Computed values

Q: What does HSE06 on r2SCAN geometries give for the tellurium recoil atom in Sb2Te3 (tetradymite structure, recoiling atom with 3 Sb bonds, 140-atom supercell, 0 K, at the r2SCAN+rVV10 lattice, PKA moving along [0.93 -1 0.07 0.06], 19° from the nearest bond, trajectory line 1.0 Å from the Sb atom 2.8 Å ahead, single trajectory, PKA energy 18.8 eV) (remark: not checked against measurements)?
A: The E_stored (relaxed defect configuration) is 3.05 eV.

Task: estimate the harmonic transition-state theory on optB88-vdW//rev-vdW-DF2 result for the reaction SiH3N(CH3)2* → N(CH3)2* + SiH3* on Si-terminated TaSi2(10-12) precovered with 7.9 CH3 per nm² (supercell area of 1.53 nm²) (remark: the same calculation in rev-vdW-DF2 missed its lab check on clean surfaces' barriers; the layer has a lower arrangement that the search missed; the saddle has no imaginary mode on a rigid slab; the surface itself rearranges; the layer rearranges into a higher form than its reference, and a lower one may exist; may be too fast, as any rise to the separated fragments isn't counted).
Answer: log10 of the probability of reaction per impinging gas molecule at 300 °C, provided the layer does not block it -15.5